compound & symmetry & system & theory & result \\
\hline
F & C2/m & at 3 GPa & HSE06+D3 & calculated E$_g$^dir 5.719 eV \\
Ni-Pt-Cu-Ga compound NiPt$_2$Cu$_2$Ga & P2/m, monoclinic & - & HSE & calculated E$_g$ 0.00 eV \\